Computed values

crystal; system; method; remark; result
indium zinc oxide (amorphous, 5 In per 1 Zn); nearest metal to an H on metal at an O vacancy holding two H (charge +2); r²SCAN ΔSCF; "not checked against measurements; a learned potential made the glass; without the cell's charged background, about 0.2 eV higher per unit of positive charge; some sites include a lasting rearrangement of the glass"; "mean In 3d core-level binding-energy shift over 4 In sites (relative to the In mean in the defect-free film) 0.40 eV; In 3d binding energy minus its mean value in the defect-free film (minimum over 4 In sites) 0.13 eV; In 3d core-level binding energy shift relative to the In average in the defect-free film (maximum over 4 sites where the atom is In) 0.62 eV"
amorphous indium gallium zinc oxide with an atomic ratio of In:Ga:Zn = 5:1:3; "In atom (with a share of the trapped electrons; neighbours O at 2.09, 2.17, 2.28 and 2.35 Å; nearest metal In at 2.76 Å; 1.84 Å from the defect) at an O vacancy with one H 2.4 Å away (charge -1; as H on metal; the missing O was bonded to 2 In, 1 Ga and 1 Zn; the metals nearest to the vacant site are In at 1.5 Å, In at 1.8 Å, Zn at 2.6 Å, Ga at 2.9 Å and Zn at 3.7 Å)"; HSE06 ΔSCF on r²SCAN geometries; "not checked against measurements; a learned potential made the glass; it may ionize in a larger cell; metals trap two of the electrons, and in HSE06 such forms are almost never as stable as charge +1; without the cell's charged background, about 0.2 eV higher per unit of positive charge"; In 3d core-level binding energy shift relative to the In average in the defect-free film -0.52 eV
indium gallium oxide (amorphous, 2 In per 1 Ga); "In atom (with a share of the trapped electrons; neighbours O at 2.16, 2.17, 2.20 and 2.64 Å; nearest metal In at 2.83 Å; 4.54 Å from the defect) at interstitial H (charge -1; as a hydroxyl; nearest metals Ga at 2.5 Å, In at 2.6 Å, In at 2.7 Å, Ga at 2.8 Å and In at 3.5 Å)"; r²SCAN ΔSCF; "not checked against measurements; a learned potential made the glass; it may ionize in a larger cell; metals trap two of the electrons, and in HSE06 such forms are almost never as stable as charge +1; without the cell's charged background, about 0.2 eV higher per unit of positive charge"; In 3d core-level binding energy shift relative to the In average in the defect-free film -0.59 eV
amorphous indium gallium zinc oxide with an atomic ratio of In:Ga:Zn = 3:2:1; "In atom (neighbours O at 2.12, 2.14, 2.15 and 2.19 Å; H at 1.76 Å; nearest metal Ga at 3.15 Å; 1.76 Å from the defect) at interstitial H (charge -1; as H on metal; nearest metals In at 1.8 Å, Zn at 2.1 Å, Ga at 2.7 Å, Zn at 3.1 Å and Ga at 3.5 Å)"; r²SCAN ΔSCF; "not checked against measurements; a learned potential made the glass; usually not the lowest form at this charge; without the cell's charged background, about 0.2 eV higher per unit of positive charge"; In 3d core-level binding energy shift relative to the In average in the defect-free film -0.32 eV